r²SCAN predicts that TaVAu10 [Imm2] (remark: not the ground state) has a N(E) within ~0.4 eV of E$_{F}$ of 0.466 states/eV per atom, a spin polarisation near the Fermi level of 6.41 % and a largest single-site spin moment (m$_{max}$) of 2.486 μ_B. LDA gives HfZrTaN3 [C2/c] a N(E) within ~0.4 eV of E$_{F}$ of 0.341 states/eV per atom. r2SCAN+rVV10 gives Zr$_{6}$Ga$_{2}$FeN$_{3}$ [C2/m] a N(E) within ~0.4 eV of E$_{F}$ of 0.379 states/eV per atom, a spin polarisation near the Fermi level of 11.45 % and a largest single-site spin moment (m$_{max}$) of 2.788 μ_B. HSE predicts that Ge2Si3C2 [R3m] has a N(E) within ~0.4 eV of E$_{F}$ of 0.096 states/eV per atom. HSE predicts that Mg$_{2}$PdZn [Immm] has a N(E) within ~0.4 eV of E$_{F}$ of 0.256 states/eV per atom. HISS predicts that PtCu$_{2}$Al [P4/mmm] has a N(E) within ~0.4 eV of E$_{F}$ of 0.263 states/eV per atom. LDA gives ZrTe$_{2}$S [P2$_{1}$/m] a N(E) within ~0.4 eV of E$_{F}$ of 0.214 states/eV per atom. r2SCAN+D3(BJ) gives TaSn [Cmmm] a N(E) within ~0.4 eV of E$_{F}$ of 0.484 states/eV per atom. HISS gives Y$_{2}$Ga$_{2}$Se [C2/m] a N(E) within ~0.4 eV of E$_{F}$ of 0.183 states/eV per atom. SG4 predicts that Zr$_{3}$As$_{4}$ [I$\bar{4}$3d] has a N(E) within ~0.4 eV of E$_{F}$ of 0.263 states/eV per atom. TM predicts that Fe$_{3}$Cd [Cmmm] (remark: doubtful: the cells may differ in a second way, such as a distortion that only some of them made, so their differences needn't come from the stated change) has a N(E) within ~0.4 eV of E$_{F}$ of 0.839 states/eV per atom and a spin polarisation near the Fermi level of -42.56 %. r²SCAN predicts that TaNb$_{3}$V$_{6}$Al$_{2}$ [R3m] has a N(E) within ~0.4 eV of E$_{F}$ of 1.044 states/eV per atom, a frequency of the highest optical mode at Γ in the computed cell of 457.0 cm^-1 and a ΔH$_{mix}$ relative to Nb$_{2}$V$_{3}$Al (R$\bar{3}$m) and Ta$_{2}$V$_{3}$Al (R$\bar{3}$m) of 0.329 meV per atom. LDA predicts that W$_{2}$RuCuAl$_{8}$ [P312] has a N(E) within ~0.4 eV of E$_{F}$ of 0.604 states/eV per atom. rVV10 gives VTe4 [C2/c] a N(E) within ~0.4 eV of E$_{F}$ of 0.501 states/eV per atom, a spin polarisation near the Fermi level of -5.97 % and a largest single-site spin moment (m$_{max}$) of 0.369 μ_B. r²SCAN gives Zn3Al [Pm-3m] a N(E) within ~0.4 eV of E$_{F}$ of 0.295 states/eV per atom. AM05 predicts that ScNbGe [P4/nmm] has a N(E) within ~0.4 eV of E$_{F}$ of 0.773 states/eV per atom.